cubic strontium aluminum niobate (Fm-3m) by r2SCAN, harmonic -> min ω_opt(Γ) (r2SCAN, < 0 if imaginary) 44 cm^-1, highest zone-centre mode frequency from r²SCAN, neglecting LO–TO splitting 849 cm^-1, r2SCAN frequency of the softest cell-doubling mode (imaginary shown as negative) 92 cm^-1, largest imaginary phonon frequency (r2SCAN, given as negative, 0 if none) 0 cm^-1, maximum phonon energy ħω_max (r²SCAN) 849 cm^-1, phonon DOS centroid (r2SCAN) 351 cm^-1
tetragonal RbSrAs (P4/nmm), element: Rb, at: M by r2SCAN, harmonic -> min ω_opt(Γ) (r2SCAN, < 0 if imaginary) 28 cm^-1, highest zone-centre mode frequency from r²SCAN, neglecting LO–TO splitting 157 cm^-1, r2SCAN frequency of the softest cell-doubling mode (imaginary shown as negative) -20 cm^-1, largest imaginary phonon frequency (r2SCAN, given as negative, 0 if none) -20 cm^-1, maximum phonon energy ħω_max (r²SCAN) 180 cm^-1, r2SCAN minimum phonon frequency at M (imaginary modes shown as negative) -20 cm^-1